1. organosilicate glass (SiCOH) with one methyl group to three Si (modelled as Si30C10O55H30), reaction Si-CH3 + HBr → Si-Br + CH4 of one molecule with one Si-CH3 bond, at one 1.83 Å bond picked as typical, with the attacked Si bonded to 3 O and 1 C, and the leaving C to 3 H and 1 Si at angles of 110°, 110° and 112° to the bond, in the product: r²SCAN+rVV10 (remark: the glass is a bond-switching model) net Bader charge of the silicon atom under attack 3.15 e, net Bader charge on the reacting molecule's Br -0.70 e
2. amorphous SiOCN containing 11 atomic percent hydrogen (modeled as Si$_{40}$O$_{40}$N$_{18}$C$_{10}$H$_{14}$), reaction Si-C + HCl → Si-Cl + H-C of one molecule with one Si-C bond, at one 1.88 Å bond picked as typical, with the attacked Si bonded to 2 O and 2 C, and the leaving C to 2 H and 2 Si at angles of 106°, 107° and 120° to the bond, with the molecule beside it, before it reacts: r²SCAN+rVV10 (remark: the glass is a bond-switching model) net Bader charge of the silicon atom under attack 3.00 e, Bader charge q(C) of the leaving atom -1.47 e, net Bader charge on the reacting molecule's Cl -0.44 e, Bader charge of the transferred hydrogen 0.41 e